Calculated properties

* hexagonal CdSe(11-20) grown on monoclinic LuTaO4(010): r²SCAN+rVV10 work of separation W_sep 0.459 J/m^2, shortest distance across the interface 2.40 angstrom, interfacial dipole shift -0.0254 eV